[HSE06 on r2SCAN geometries] a-InGaZnO (In:Ga:Zn = 1:2:1), O atom (neighbours Ga at 1.86 Å (which has 4 O), Ga at 1.92 Å (3 O), Ga at 1.93 Å (4 O); 2.87 Å from the defect) at an O vacancy holding one H (charge 0; as H on metal; the missing O was bonded to 1 In and 2 Ga; nearest metals Ga at 1.8 Å, Ga at 2.3 Å, Ga at 3.1 Å, In at 3.4 Å and Ga at 3.5 Å) (remark: not checked against measurements; a learned potential made the glass; this form is never the stable one in HSE06): ¹⁷O isotropic hfcc = -70.1 MHz, principal ¹⁷O HFCC (smallest in magnitude) = -59.9 MHz, principal value of A(¹⁷O) with the second-largest magnitude = -60.2 MHz, oxygen-17 principal hyperfine parameter A of largest magnitude = -90.3 MHz
[HSE06 on r2SCAN geometries] a-InGaZnO (In:Ga:Zn = 2:1:3), O atom (neighbours Zn at 1.85 Å (which has 3 O), Zn at 1.92 Å (4 O), In at 2.09 Å (5 O); 2.56 Å from the defect) at an O vacancy with one H 3.0 Å away (charge 0; as H on metal; the missing O was bonded to 2 In and 2 Zn; the metals nearest to the vacant site are In at 1.8 Å, Zn at 2.1 Å, Zn at 2.1 Å, Zn at 2.5 Å and Zn at 3.4 Å) (remark: not checked against measurements; a learned potential made the glass; the structure isn't a minimum in HSE06; this form is never the stable one in HSE06): ¹⁷O isotropic hfcc = -45.9 MHz, principal ¹⁷O HFCC (smallest in magnitude) = -37.7 MHz, principal value of A(¹⁷O) with the second-largest magnitude = -38.3 MHz, oxygen-17 principal hyperfine parameter A of largest magnitude = -61.6 MHz
[HSE06 on r2SCAN geometries] In2O3 (amorphous), O atom (neighbours In at 2.14 Å (which has 5 O), In at 2.21 Å (6 O), In at 2.37 Å (6 O), In at 2.46 Å (5 O), In at 2.65 Å (4 O); 2.51 Å from the defect) at an O vacancy holding one H (charge 0; as H on metal; the missing O was bonded to 4 In; nearest metals In at 2.4 Å, In at 2.5 Å, In at 2.5 Å, In at 2.5 Å and In at 2.6 Å) (remark: not checked against measurements; a learned potential made the glass; it may ionize in a larger cell; this form is never the stable one in HSE06): ¹⁷O isotropic hfcc = -57.2 MHz, principal ¹⁷O HFCC (smallest in magnitude) = -39.6 MHz, principal value of A(¹⁷O) with the second-largest magnitude = -40.2 MHz, oxygen-17 principal hyperfine parameter A of largest magnitude = -91.7 MHz
[LAK on r2SCAN geometries] amorphous In-Ga-Zn oxide (In:Ga:Zn = 2:3:1), O atom (neighbours Ga at 1.89 Å (which has 4 O), Zn at 1.98 Å (4 O), In at 2.13 Å (4 O), Ga at 2.18 Å (5 O); 3.51 Å from the defect) at an O vacancy holding one H (charge 0; as H on metal; the missing O was bonded to 2 In and 2 Ga; nearest metals Ga at 2.0 Å, In at 2.1 Å, Ga at 2.2 Å, In at 2.2 Å and Zn at 3.4 Å) (remark: not checked against measurements; a learned potential made the glass; it may ionize in a larger cell; this form is never the stable one in HSE06): ¹⁷O isotropic hfcc = -87.0 MHz, principal ¹⁷O HFCC (smallest in magnitude) = -78.0 MHz, principal value of A(¹⁷O) with the second-largest magnitude = -78.0 MHz, oxygen-17 principal hyperfine parameter A of largest magnitude = -105 MHz
[LAK on r2SCAN geometries] amorphous Ga-Zn-O with Ga:Zn = 1:2, O atom (neighbours Zn at 1.88 Å (which has 2 O), Zn at 1.89 Å (4 O), Zn at 1.93 Å (4 O); 3.45 Å from the defect) at an O vacancy holding one H (charge 0; as H on metal; the missing O was bonded to 1 Ga and 3 Zn; nearest metals Ga at 2.0 Å, Zn at 2.0 Å, Zn at 2.5 Å, Zn at 2.5 Å and Zn at 2.8 Å) (remark: not checked against measurements; a learned potential made the glass; this form is never the stable one in HSE06): ¹⁷O isotropic hfcc = -111 MHz, principal ¹⁷O HFCC (smallest in magnitude) = -91.0 MHz, principal value of A(¹⁷O) with the second-largest magnitude = -91.0 MHz, oxygen-17 principal hyperfine parameter A of largest magnitude = -150 MHz